When vanadium (V, which isn't a vacancy) on Hf's site in monoclinic HfO2 (space group P21/c) (charge -1, spin 1, about C1 symmetry, nucleus: O with 3 Hf at 2.12 to 2.18 Å and 1 V at 2.30 Å, 2.3 Å from the atom with the most spin) is calculated with DD-PBE0 on HSE06 geometries, the isotropic hyperfine interaction with the oxygen-17 nucleus is 1.42 MHz, the ¹⁷O anisotropic HFCC A_aniso (A∥ = A_iso + 2A_aniso) is 0.84 MHz, the nuclear quadrupole coupling constant of ¹⁷O is -0.48 MHz and the N↑ − N↓ in the atom's Voronoi cell is 0.000 electrons.